the gas-phase reaction SiF3(OH) → SiF2(OH) + F was studied in a collision-limit estimate on r2SCAN-D4//PBE0-D3(BJ) (remark: not checked against measurements), where its log10 of the upper-bound first-order rate constant (s⁻¹) in the high-pressure limit at 200 °C equals -55.5, its log10 of the upper-bound first-order rate constant (s⁻¹) in the high-pressure limit at 300 °C equals -42.7 and its log10 of the upper-bound first-order rate constant (s⁻¹) in the high-pressure limit at 400 °C equals -33.7.
Within a collision-limit estimate on ωB97M-V//PBE0-D3(BJ), the gas-phase reaction MoMeCl5 → MoCl5 + Me (remark: not checked against measurements; at the collision or kT/h limit) is found to have a log10 of the upper-bound first-order rate constant (s⁻¹) in the high-pressure limit at 200 °C of 13.0 and a log10 of the upper-bound first-order rate constant (s⁻¹) in the high-pressure limit at 300 °C of 13.1.
Within a collision-limit estimate on PBE0-D3(BJ), the gas-phase reaction La(OiPr)3 → La(OiPr)2 + OiPr (remark: not checked against measurements) is found to have a log10 of the upper-bound first-order rate constant (s⁻¹) in the high-pressure limit at 200 °C of -28.8, a log10 of the upper-bound first-order rate constant (s⁻¹) in the high-pressure limit at 300 °C of -20.3 and a log10 of the upper-bound first-order rate constant (s⁻¹) in the high-pressure limit at 400 °C of -14.4.
the gas-phase reaction Pt(C5Me5)2 → Pt(C5Me5) + C5Me5 was studied in a collision-limit estimate on ωB97M-V//PBE0-D3(BJ) (remark: not checked against measurements), where its log10 of the upper-bound first-order rate constant (s⁻¹) in the high-pressure limit at 200 °C equals -15.2, its log10 of the upper-bound first-order rate constant (s⁻¹) in the high-pressure limit at 300 °C equals -8.8 and its log10 of the upper-bound first-order rate constant (s⁻¹) in the high-pressure limit at 400 °C equals -4.2.
the gas-phase reaction Al(vinyl)Cl2 → AlCl2 + vinyl was studied in a collision-limit estimate on CCSD(T)//PBE0-D3(BJ) (remark: not checked against measurements), where its log10 of the upper-bound first-order rate constant (s⁻¹) in the high-pressure limit at 200 °C equals -23.4, its log10 of the upper-bound first-order rate constant (s⁻¹) in the high-pressure limit at 300 °C equals -16.1 and its log10 of the upper-bound first-order rate constant (s⁻¹) in the high-pressure limit at 400 °C equals -10.9.
Within a collision-limit estimate on r2SCAN-D4//PBE0-D3(BJ), the gas-phase reaction SiMe3(NEtMe) → SiMe2(NEtMe) + Me (remark: not checked against measurements) is found to have a log10 of the upper-bound first-order rate constant (s⁻¹) in the high-pressure limit at 200 °C of -19.5, a log10 of the upper-bound first-order rate constant (s⁻¹) in the high-pressure limit at 300 °C of -12.9 and a log10 of the upper-bound first-order rate constant (s⁻¹) in the high-pressure limit at 400 °C of -8.2.
Within a collision-limit estimate on ωB97M(2)//PBE0-D3(BJ), the gas-phase reaction NH2Br → NHBr + H (remark: not checked against measurements) is found to have a log10 of the upper-bound first-order rate constant (s⁻¹) in the high-pressure limit at 200 °C of -26.6, a log10 of the upper-bound first-order rate constant (s⁻¹) in the high-pressure limit at 300 °C of -19.0 and a log10 of the upper-bound first-order rate constant (s⁻¹) in the high-pressure limit at 400 °C of -13.7.
the gas-phase reaction YCp3(OMe2) → YCp3 + Me2O was studied in a collision-limit estimate on r2SCAN-D4//PBE0-D3(BJ) (remark: not checked against measurements; at the collision or kT/h limit), where its log10 of the upper-bound first-order rate constant (s⁻¹) in the high-pressure limit at 300 °C equals 13.1.
Within a collision-limit estimate on ωB97M-V//PBE0-D3(BJ), the gas-phase reaction SnPh4 → SnPh3 + Ph (remark: not checked against measurements) is found to have a log10 of the upper-bound first-order rate constant (s⁻¹) in the high-pressure limit at 200 °C of -17.1, a log10 of the upper-bound first-order rate constant (s⁻¹) in the high-pressure limit at 300 °C of -10.5 and a log10 of the upper-bound first-order rate constant (s⁻¹) in the high-pressure limit at 400 °C of -6.0.
Within a collision-limit estimate on r2SCAN-D4//PBE0-D3(BJ), the gas-phase reaction Ag(acnac) → Ag + acnac (acnac: 4-methylamino-3-penten-2-onato) (remark: not checked against measurements) is found to have a log10 of the upper-bound first-order rate constant (s⁻¹) in the high-pressure limit at 200 °C of -6.0, a log10 of the upper-bound first-order rate constant (s⁻¹) in the high-pressure limit at 300 °C of -2.0 and a log10 of the upper-bound first-order rate constant (s⁻¹) in the high-pressure limit at 400 °C of 0.8.
the gas-phase reaction PtF3 → PtF2 + F was studied in a collision-limit estimate on CCSD(T)//PBE0-D3(BJ) (remark: not checked against measurements; spin-orbit coupling is treated only roughly), where its log10 of the upper-bound first-order rate constant (s⁻¹) in the high-pressure limit at 200 °C equals -7.5, its log10 of the upper-bound first-order rate constant (s⁻¹) in the high-pressure limit at 300 °C equals -3.5 and its log10 of the upper-bound first-order rate constant (s⁻¹) in the high-pressure limit at 400 °C equals -0.7.
Within a collision-limit estimate on PBE0-D3(BJ), the gas-phase reaction ZrCl3(OAc) → ZrCl3 + OAc (remark: not checked against measurements) is found to have a log10 of the upper-bound first-order rate constant (s⁻¹) in the high-pressure limit at 200 °C of -35.7, a log10 of the upper-bound first-order rate constant (s⁻¹) in the high-pressure limit at 300 °C of -26.1 and a log10 of the upper-bound first-order rate constant (s⁻¹) in the high-pressure limit at 400 °C of -19.5.
the gas-phase reaction Cu(hfac)2(NHMe2) → Cu(hfac)2 + HNMe2 (hfac: hexafluoroacetylacetonato) was studied in a collision-limit estimate on ωB97M(2)//PBE0-D3(BJ) (remark: not checked against measurements), where its log10 of the upper-bound first-order rate constant (s⁻¹) in the high-pressure limit at 200 °C equals 8.6, its log10 of the upper-bound first-order rate constant (s⁻¹) in the high-pressure limit at 300 °C equals 10.3 and its log10 of the upper-bound first-order rate constant (s⁻¹) in the high-pressure limit at 400 °C equals 11.4.
Within a collision-limit estimate on ωB97M(2)//PBE0-D3(BJ), the gas-phase reaction AuMe(NCMe) → AuMe + MeCN (NCMe: acetonitrile) (remark: not checked against measurements) is found to have a log10 of the upper-bound first-order rate constant (s⁻¹) in the high-pressure limit at 200 °C of 4.6, a log10 of the upper-bound first-order rate constant (s⁻¹) in the high-pressure limit at 300 °C of 6.8 and a log10 of the upper-bound first-order rate constant (s⁻¹) in the high-pressure limit at 400 °C of 8.3.
Within a collision-limit estimate on ωB97M(2)//PBE0-D3(BJ), the gas-phase reaction Rh(hfac)(CO)2 → Rh(CO)2 + hfac (hfac: hexafluoroacetylacetonato) (remark: not checked against measurements) is found to have a log10 of the upper-bound first-order rate constant (s⁻¹) in the high-pressure limit at 200 °C of -28.2, a log10 of the upper-bound first-order rate constant (s⁻¹) in the high-pressure limit at 300 °C of -19.4 and a log10 of the upper-bound first-order rate constant (s⁻¹) in the high-pressure limit at 400 °C of -13.2.
Within a collision-limit estimate on ωB97M-V//PBE0-D3(BJ), the gas-phase reaction AlCl2(NMe2) → AlCl2 + NMe2 (remark: not checked against measurements) is found to have a log10 of the upper-bound first-order rate constant (s⁻¹) in the high-pressure limit at 200 °C of -23.8, a log10 of the upper-bound first-order rate constant (s⁻¹) in the high-pressure limit at 300 °C of -16.2 and a log10 of the upper-bound first-order rate constant (s⁻¹) in the high-pressure limit at 400 °C of -10.9.
Within a collision-limit estimate on r2SCAN-D4//PBE0-D3(BJ), the gas-phase reaction V(CF3)4 → V(CF3)3 + CF3 (remark: not checked against measurements; the functionals disagree widely; a species has a lower, rearranged form) is found to have a log10 of the upper-bound first-order rate constant (s⁻¹) in the high-pressure limit at 200 °C of -4.8, a log10 of the upper-bound first-order rate constant (s⁻¹) in the high-pressure limit at 300 °C of -0.4 and a log10 of the upper-bound first-order rate constant (s⁻¹) in the high-pressure limit at 400 °C of 2.7.
Within a collision-limit estimate on ωB97M-V//PBE0-D3(BJ), the gas-phase reaction HfCp(NEt2)3 → HfCp(NEt2)2 + NEt2 (remark: not checked against measurements) is found to have a log10 of the upper-bound first-order rate constant (s⁻¹) in the high-pressure limit at 200 °C of -19.8, a log10 of the upper-bound first-order rate constant (s⁻¹) in the high-pressure limit at 300 °C of -12.7 and a log10 of the upper-bound first-order rate constant (s⁻¹) in the high-pressure limit at 400 °C of -7.7.
the gas-phase reaction CrO2 → CrO + O was studied in a collision-limit estimate on ωB97M(2)//PBE0-D3(BJ) (remark: not checked against measurements), where its log10 of the upper-bound first-order rate constant (s⁻¹) in the high-pressure limit at 200 °C equals -45.2, its log10 of the upper-bound first-order rate constant (s⁻¹) in the high-pressure limit at 300 °C equals -34.4 and its log10 of the upper-bound first-order rate constant (s⁻¹) in the high-pressure limit at 400 °C equals -26.8.
Within a collision-limit estimate on ωB97M-V//PBE0-D3(BJ), the gas-phase reaction Ag(allyl) → Ag + allyl (remark: not checked against measurements) is found to have a log10 of the upper-bound first-order rate constant (s⁻¹) in the high-pressure limit at 200 °C of 1.9, a log10 of the upper-bound first-order rate constant (s⁻¹) in the high-pressure limit at 300 °C of 4.3 and a log10 of the upper-bound first-order rate constant (s⁻¹) in the high-pressure limit at 400 °C of 5.9.
the gas-phase reaction InMe2(dmp) → InMe(dmp) + Me (dmp: 3-dimethylaminopropyl) was studied in a collision-limit estimate on ωB97M(2)//PBE0-D3(BJ) (remark: not checked against measurements), where its log10 of the upper-bound first-order rate constant (s⁻¹) in the high-pressure limit at 200 °C equals -12.7, its log10 of the upper-bound first-order rate constant (s⁻¹) in the high-pressure limit at 300 °C equals -7.3 and its log10 of the upper-bound first-order rate constant (s⁻¹) in the high-pressure limit at 400 °C equals -3.5.
the gas-phase reaction TaCl4(StBu) → TaCl4 + StBu was studied in a collision-limit estimate on CCSD(T)//PBE0-D3(BJ) (remark: not checked against measurements), where its log10 of the upper-bound first-order rate constant (s⁻¹) in the high-pressure limit at 200 °C equals -9.4, its log10 of the upper-bound first-order rate constant (s⁻¹) in the high-pressure limit at 300 °C equals -4.4 and its log10 of the upper-bound first-order rate constant (s⁻¹) in the high-pressure limit at 400 °C equals -0.8.
Within a collision-limit estimate on ωB97M(2)//PBE0-D3(BJ), the gas-phase reaction CdI2 → CdI + I (remark: not checked against measurements) is found to have a log10 of the upper-bound first-order rate constant (s⁻¹) in the high-pressure limit at 200 °C of -14.3, a log10 of the upper-bound first-order rate constant (s⁻¹) in the high-pressure limit at 300 °C of -8.8 and a log10 of the upper-bound first-order rate constant (s⁻¹) in the high-pressure limit at 400 °C of -4.9.
Within a collision-limit estimate on ωB97M(2)//PBE0-D3(BJ), the gas-phase reaction Zr(NHtBu)4 → Zr(NHtBu)3 + NHtBu (remark: not checked against measurements) is found to have a log10 of the upper-bound first-order rate constant (s⁻¹) in the high-pressure limit at 200 °C of -22.9, a log10 of the upper-bound first-order rate constant (s⁻¹) in the high-pressure limit at 300 °C of -15.3 and a log10 of the upper-bound first-order rate constant (s⁻¹) in the high-pressure limit at 400 °C of -9.9.
the gas-phase reaction SrCl2 → SrCl + Cl was studied in a collision-limit estimate on r2SCAN-D4//PBE0-D3(BJ) (remark: not checked against measurements), where its log10 of the upper-bound first-order rate constant (s⁻¹) in the high-pressure limit at 200 °C equals -36.9, its log10 of the upper-bound first-order rate constant (s⁻¹) in the high-pressure limit at 300 °C equals -27.7 and its log10 of the upper-bound first-order rate constant (s⁻¹) in the high-pressure limit at 400 °C equals -21.3.
the gas-phase reaction VI2 → VI + I was studied in a collision-limit estimate on PBE0-D3(BJ) (remark: not checked against measurements), where its log10 of the upper-bound first-order rate constant (s⁻¹) in the high-pressure limit at 200 °C equals -18.0, its log10 of the upper-bound first-order rate constant (s⁻¹) in the high-pressure limit at 300 °C equals -11.9 and its log10 of the upper-bound first-order rate constant (s⁻¹) in the high-pressure limit at 400 °C equals -7.7.
the gas-phase reaction [Sc(tBu)3]2 → 2 Sc(tBu)3 was studied in a collision-limit estimate on ωB97M-V//PBE0-D3(BJ) (remark: not checked against measurements; the functionals disagree widely; a species has a lower, rearranged form), where its log10 of the upper-bound first-order rate constant (s⁻¹) in the high-pressure limit at 200 °C equals 7.8, its log10 of the upper-bound first-order rate constant (s⁻¹) in the high-pressure limit at 300 °C equals 10.2 and its log10 of the upper-bound first-order rate constant (s⁻¹) in the high-pressure limit at 400 °C equals 11.9.
the gas-phase reaction RuO → Ru + O was studied in a collision-limit estimate on PBE0-D3(BJ) (remark: not checked against measurements; spin-orbit coupling is treated only roughly), where its log10 of the upper-bound first-order rate constant (s⁻¹) in the high-pressure limit at 200 °C equals -33.8, its log10 of the upper-bound first-order rate constant (s⁻¹) in the high-pressure limit at 300 °C equals -25.2 and its log10 of the upper-bound first-order rate constant (s⁻¹) in the high-pressure limit at 400 °C equals -19.1.
the gas-phase reaction Ca(dmp)2 → Ca(dmp) + dmp (dmp: 3-dimethylaminopropyl) was studied in a collision-limit estimate on CCSD(T)//PBE0-D3(BJ) (remark: not checked against measurements), where its log10 of the upper-bound first-order rate constant (s⁻¹) in the high-pressure limit at 200 °C equals -11.0, its log10 of the upper-bound first-order rate constant (s⁻¹) in the high-pressure limit at 300 °C equals -5.4 and its log10 of the upper-bound first-order rate constant (s⁻¹) in the high-pressure limit at 400 °C equals -1.5.
the gas-phase reaction ReCp(CO)2(OH2) → ReCp(CO)2 + H2O was studied in a collision-limit estimate on ωB97M-V//PBE0-D3(BJ) (remark: not checked against measurements), where its log10 of the upper-bound first-order rate constant (s⁻¹) in the high-pressure limit at 200 °C equals 6.5, its log10 of the upper-bound first-order rate constant (s⁻¹) in the high-pressure limit at 300 °C equals 8.3 and its log10 of the upper-bound first-order rate constant (s⁻¹) in the high-pressure limit at 400 °C equals 9.6.
the gas-phase reaction [Cd(NEt2)2]2 → 2 Cd(NEt2)2 was studied in a collision-limit estimate on PBE0-D3(BJ) (remark: not checked against measurements), where its log10 of the upper-bound first-order rate constant (s⁻¹) in the high-pressure limit at 200 °C equals 6.9, its log10 of the upper-bound first-order rate constant (s⁻¹) in the high-pressure limit at 300 °C equals 9.4 and its log10 of the upper-bound first-order rate constant (s⁻¹) in the high-pressure limit at 400 °C equals 11.1.
the gas-phase reaction Si(NMe2)(OH)3 → Si(NMe2)(OH)2 + OH was studied in a collision-limit estimate on ωB97M-V//PBE0-D3(BJ) (remark: not checked against measurements), where its log10 of the upper-bound first-order rate constant (s⁻¹) in the high-pressure limit at 200 °C equals -44.4, its log10 of the upper-bound first-order rate constant (s⁻¹) in the high-pressure limit at 300 °C equals -33.5 and its log10 of the upper-bound first-order rate constant (s⁻¹) in the high-pressure limit at 400 °C equals -25.9.